- amorphous InGaZnO4 of low density (5.24 g/cm³), O atom (neighbours Ga at 1.84 Å (which has 3 O), Zn at 1.99 Å (4 O), In at 2.04 Å (4 O); 3.5 Å from the defect) at an O vacancy holding one H (charge 0; as H on metal; the missing O was bonded to 2 In, 1 Ga and 1 Zn; nearest metals Zn at 1.7 Å, Ga at 1.9 Å, In at 2.3 Å, In at 2.6 Å and In at 3.9 Å): HSE06 on r2SCAN geometries (remark: a learned potential made the glass; this form is never the stable one in HSE06) s-channel spin population in the atom's projector augmented-wave sphere 0.008 electrons, p-orbital spin population in the atom's PAW sphere 0.056 electrons